First-principles data

AlP (F-43m) at 6.25% Te occupancy of the P site (1.5×10²¹ Te atoms per cm³), periodically repeated neutral dopants, lattice constants fixed at the undoped r2SCAN values, no SOC; LAK on r²SCAN geometries (remark: the same calculation in HSE06 missed its lab check); calculated Δ(EC − EV) of the pristine host with the same density n of jellium-compensated electrons -0.013 eV; electron effective mass from the plasma frequency (undoped host in jellium, same n) 0.483 mₑ; unscreened plasma energy ħω_p of the undoped host at the same electron density in jellium 2.08 eV
Cl-doped wurtzite CdSe (P6₃mc) with 6.25% of the Se sites replaced by Cl (1.1×10²¹ cm⁻³), ordered neutral dopants, r2SCAN+rVV10 lattice parameters of the pristine host, spin-orbit coupling neglected; LAK on r²SCAN geometries (remark: the same calculation in HSE06 missed its lab check); calculated Δ(EC − EV) of the pristine host with the same density n of jellium-compensated electrons -0.008 eV; blue shift of the absorption edge of the undoped host at the same electron concentration in jellium 1.495 eV; electron effective mass from the plasma frequency (undoped host in jellium, same n) 0.472 mₑ; unscreened plasma energy ħω_p of the undoped host at the same electron density in jellium 1.79 eV
ZnO (P63mc) with Y on 1.39% of the Zn sites (5.9×10²⁰ cm⁻³), periodic array of neutral dopants, at the undoped r2SCAN lattice, no spin-orbit coupling; TASK on r²SCAN geometries (remark: the same calculation in HSE06 missed its lab check); calculated Δ(EC − EV) of the pristine host with the same density n of jellium-compensated electrons -0.029 eV; blue shift of the absorption edge of the undoped host at the same electron concentration in jellium 0.857 eV; electron effective mass from the plasma frequency (undoped host in jellium, same n) 0.397 mₑ; unscreened plasma energy ħω_p of the undoped host at the same electron density in jellium 1.43 eV
cubic ZnS (F-43m) with Al on 1.56% of the Zn sites (4.0×10²⁰ cm⁻³), periodic array of neutral dopants, at the undoped r2SCAN lattice, no spin-orbit coupling; r2SCAN (remark: the same calculation in HSE06 missed its lab check); calculated Δ(EC − EV) of the pristine host with the same density n of jellium-compensated electrons -0.009 eV; blue shift of the absorption edge of the undoped host at the same electron concentration in jellium 0.786 eV; electron effective mass from the plasma frequency (undoped host in jellium, same n) 0.359 mₑ; unscreened plasma energy ħω_p of the undoped host at the same electron density in jellium 1.24 eV